DFT results

| formula | space group | case | theory | remark | defect formation energy [eV] |
|---|---|---|---|---|---|
| MgBi2Te4 | R-3m, no. 166 | neutral Bi vacancy, pure-element reservoirs, 28-atom supercell | r²SCAN+D3(BJ) | - | 3.09 |
| MgGa3 | I4/mmm, no. 139 | neutral Mg vacancy, Mg-rich limit, 36-atom supercell | r²SCAN+SOC | doubtful: it includes the strain energy of another functional's geometry | 0.57 |
| In2Al3PAs4 | I-4m2 | neutral In-on-Al antisite (next to 4 As), 30-atom cell, from the pure elements | HSE06 hybrid DFT | doubtful: it includes the strain energy of another functional's geometry | 0.60 |
| B4PAsSb2 | I-42m, no. 121 | neutral antisite Sb on the P sublattice, pure-element reservoirs, 40-atom supercell | DFT-LDA | - | 1.50 |
| MgZr3C2 | P63/mmc | neutral Zr interstitial, 36-atom cell, from the pure elements | r2SCAN meta-GGA | - | 0.73 |
| ScZrIrAg | F-43m, no. 216 | neutral Ag vacancy, pure-element reservoirs, 32-atom supercell | optB88-vdW | doubtful: it includes the strain energy of another functional's geometry | 0.14 |
| Zr2FeNi9 | P4/mmm, no. 123 | neutral antisite Zr on the Ni sublattice (site 4 of 4), pure-element reservoirs, 48-atom supercell | SOGGA11 | doubtful: it includes the strain energy of another functional's geometry | 1.57 |
| Ga4NPAs2 | Amm2, no. 38 | neutral As vacancy, pure-element reservoirs, 32-atom supercell | HSE06 hybrid DFT | doubtful: it includes the strain energy of another functional's geometry | 2.21 |
| In2Ga5AlP8 | P3m1, no. 156 | neutral P vacancy (site 3 of 8), pure-element reservoirs, 48-atom supercell | r²SCAN+D4 | doubtful: it includes the strain energy of another functional's geometry | 2.15 |
| Sr2Pt4NiGe3 | P-4m2, no. 115 | neutral Sr interstitial, pure-element reservoirs, 30-atom supercell | vdW-DF | doubtful: it includes the strain energy of another functional's geometry | 3.27 |
| ScHf3N4 | Pm-3m, no. 221 | neutral N vacancy (next to 4 Hf and 2 Sc), pure-element reservoirs, 32-atom supercell | SCAN+rVV10 | doubtful: it includes the strain energy of another functional's geometry | 4.50 |
| Ba2RhIr3Sn4 | P-4m2 | neutral Sn vacancy (site 3 of 3), 30-atom cell, from the pure elements | r²SCAN+SOC | doubtful: it includes the strain energy of another functional's geometry | 3.20 |
| Ba3Au2Ge4 | C2/m, no. 12 | neutral Ge vacancy (next to 2 Au and 1 Ge), pure-element reservoirs, 27-atom supercell | PET-OMat-S (machine-learned potential) | - | 1.19 |
| TiNbMo2 | Fm-3m, no. 225 | neutral Mo vacancy, pure-element reservoirs, 32-atom supercell | DFT (PBEsol) | - | 2.56 |
| Y2ScGaN4 | C2/m, no. 12 | neutral H in an interstitial position, pure-element reservoirs, 32-atom supercell | r2SCAN meta-GGA | - | 0.40 |
| AuCu5Ga2 | I4/mmm, no. 139 | neutral antisite Ga on the Cu sublattice (next to 8 Cu and 4 Ga), pure-element reservoirs, 32-atom supercell | optPBE-vdW | doubtful: it includes the strain energy of another functional's geometry | 0.26 |
| Sc3GaAl2N6 | Pm, no. 6 | neutral antisite Sc on the Al sublattice (site 2 of 2), pure-element reservoirs, 24-atom supercell | SevenNet-l3i5 (machine-learned potential) | - | -1.41 |
| Sr3CuSn3 | P-1, no. 2 | neutral Sn vacancy (next to 3 Cu), pure-element reservoirs, 28-atom supercell | optB88-vdW | doubtful: it includes the strain energy of another functional's geometry | 1.52 |
| Sc3CoIn2 | P4/mmm, no. 123 | neutral Sc vacancy (12-fold site), pure-element reservoirs, 24-atom supercell | r²SCAN+rVV10 | doubtful | 1.73 |
| SrMg6Au4 | P-6m2, no. 187 | neutral Mg vacancy (11-fold site), pure-element reservoirs, 33-atom supercell | r2SCAN meta-GGA | - | 1.51 |
| Pd4Ag3Te | I4/mmm, no. 139 | neutral antisite Ag on the Pd sublattice, pure-element reservoirs, 32-atom supercell | r2SCAN meta-GGA | - | 0.37 |
| Y3Sn7 | Cmmm, no. 65 | neutral Sn vacancy (site 2 of 4), Y-rich limit, 30-atom supercell | PET-OMAD-S (machine-learned potential) | - | 0.72 |
| Hf10PtSb5 | C2, no. 5 | neutral Hf vacancy (6-fold site), pure-element reservoirs, 32-atom supercell | BLYP | doubtful: it includes the strain energy of another functional's geometry | 0.51 |
| Ti3C2As | P6_3/mmc, no. 194 | neutral Ti vacancy (6-fold site), pure-element reservoirs, 48-atom supercell | r2SCAN meta-GGA | - | 7.20 |
| Bi3PS3 | P2_1/m, no. 11 | neutral Bi vacancy (next to 3 P and 3 S), pure-element reservoirs, 28-atom supercell | HSE06 hybrid DFT | doubtful: it includes the strain energy of another functional's geometry | 3.53 |
| Mg2LaNi9 | R-3m, no. 166 | neutral Mg vacancy, pure-element reservoirs, 36-atom supercell | r2SCAN meta-GGA | - | 2.51 |
| CaZnO2 | Pnma, no. 62 | neutral O vacancy (6-fold site), pure-element reservoirs, 32-atom supercell | r2SCAN meta-GGA | - | 5.16 |
| NaLiSn2Br6 | R3, no. 146 | neutral antisite Na on the Sn sublattice (site 1 of 2), pure-element reservoirs, 30-atom supercell | r2SCAN meta-GGA | doubtful: it includes the strain energy of another functional's geometry | -1.40 |
| Au5Ag2Cu | C2/m, no. 12 | neutral Cu vacancy, pure-element reservoirs, 32-atom supercell | vdW-DF | doubtful: it includes the strain energy of another functional's geometry | 0.27 |
| Cd6SSe2Te3 | C222, no. 21 | neutral F in an interstitial position, pure-element reservoirs, 24-atom supercell | HSE06 hybrid DFT | doubtful: it includes the strain energy of another functional's geometry | -1.59 |
| SnZrCl6 | R-3, no. 148 | neutral Zr vacancy, pure-element reservoirs, 32-atom supercell | DFT (PBEsol) | - | 8.47 |
| TaCu2Al | P4mm, no. 99 | neutral antisite Al on the Ta sublattice, pure-element reservoirs, 32-atom supercell | HSE06 hybrid DFT | doubtful: it includes the strain energy of another functional's geometry | 0.04 |